Calculated properties

With LAK, we obtain for LiCdAs [#166] (remark: doubtful: it includes the strain energy of another functional's geometry) an E_form of -0.38 eV atom⁻¹.

Calculations on Zr2Se [P63/mmc] (+1.5% biaxial strain in the (11-20) plane) with PET-MAD-S 1.6 (machine-learned potential) (remark: without LO-TO splitting) yield a top zone-centre optical mode of 221 cm-1.

With r2SCAN, we obtain for ordered Sc3Al0.5Ga0.5Si2 [#12] an electronic DOS in a window of about ±0.4 eV centered on the Fermi energy of 0.508 states/eV per atom.

Calculations on CaLaNi2As2 [#164] with SevenNet-0 (machine-learned potential) yield a single-crystal elastic constant C44 of 24.57 GPa, a ν_VRH of 0.350, a v_L (polycrystal) of 4.231 km s⁻¹, a transverse acoustic velocity v_T in polycrystalline form of 2.032 km s⁻¹ and a Debye temperature Θ_D from the average sound velocity of 250.0 K.

With LDA (VWN), we obtain for CrNb2CN2 [#71] a magnetic moment per atom of 0.00 μ_B/atom.

Calculations on Cs2AcLaSe4 [#10] with r²SCAN+SOC yield a calculated direct gap E_g,dir of 2.508 eV.

With r2SCAN, we obtain for ordered Mg0.5Cd0.25Zn0.25Se [#115] (+2% biaxial strain in the (110) plane, other dimensions held) a lowest zone-center optical phonon frequency (negative if imaginary) of 45.29 cm-1, a ⟨ε_∞⟩ of 5.232 and a n_∞ (orientational average) of 2.287.

With GFN1-xTB (tight binding), we obtain for Mo3S3Se2Te [#156] (+0.8% uniaxial strain along [1-100]) (remark: doubtful: it relaxed to a cell whose proportions differ from the given one's by over 8%) an energy difference ΔE with respect to the unstrained lattice of 0.503 meV/atom and a longitudinal stress in uniaxial tension (+) or compression (−) of 1.066 GPa.

With r2SCAN, we obtain for Al3BN3P [P3m1] a lowest zone-center optical phonon frequency (negative if imaginary) of 145.3 cm-1, a κ_l,avg (300 K) of 213.3 W m-1 K-1, a lattice thermal conductivity perpendicular to the c axis at 300 K of 249.6 W m-1 K-1, a κ_L along the c axis at 300 K of 140.8 W m-1 K-1 and an orientation-averaged phonon thermal conductivity at 300 K for isotopically pure material of 216.1 W m-1 K-1.

Calculations on Ca2AlGaNb2O10 [C2] with EV93 yield a conduction-band effective mass of 1.09 m₀.

With r2SCAN, we obtain for Zr5Ru [#65] a crystallographic density D_x of 7.241 g/cm3, an average nearest-neighbor distance of 2.877 Å, a length of lattice vector a of 5.002 Å, a lattice constant b of 15.30 Å, a unit-cell parameter c of 3.340 Å and a first-shell ⟨d⟩ at the Zr site of 3.256 Å.

With r2SCAN, we obtain for Sr2AlO3H [#107] (at 3 GPa) a length of lattice vector a of 3.728 Å, a unit-cell parameter c of 12.66 Å, a crystallographic density D_x of 4.739 g/cm3, an average nearest-neighbor distance of 2.109 Å, a minimum first-shell coordination distance d_min of H of 2.313 Å and a maximum first-shell H–neighbour separation r_max of 2.771 Å.

With optB88-vdW, we obtain for Rb2AgRhH6 [#164] (-3% biaxial strain in the (0001) plane) an energy difference ΔE with respect to the unstrained lattice of 4.796 meV/atom and a mean in-plane stress σ_∥ (positive = tensile) of -1.698 GPa.

Calculations on Ni3PdIn8 [#221] with r2SCAN yield an E_form of -0.26 eV atom⁻¹.

With HSE06, we obtain for AgZr3 [#187] an electronic DOS in a window of about ±0.2 eV centered on the Fermi energy of 0.836 states/eV per atom and a mean Fermi velocity ⟨v_F⟩ of 3.726 10⁵ m/s.

Calculations on NaLaTe2 [#166] with r²SCAN+D3(BJ) yield a volume per atom of 34.0 Å³/atom.